| crystal | symmetry | system | functional | remark | ¹⁷⁷Hf isotropic hyperfine parameter a$_{iso}$ [MHz] | dipolar ¹⁷⁷Hf hyperfine coupling constant T (A∥ = a$_{iso}$ + 2T) [MHz] |
|---|---|---|---|---|---|---|
| o-hafnium oxide | Pca2$_1$ | La$_\text{Hf}$, charge +2, spin 3/2, about C1 symmetry, nucleus: Hf with 7 O at 2.01 to 2.21 Å, 2.19 Å from the atom with the most spin | DD-PBE0 on HSE06 geometries | a lower, rearranged state exists; the ground state is unsure; the defect's images may have set the spin's place; the electron may be partly the host's own; the isotropic part lacks core polarization | -10.0 | -0.24 |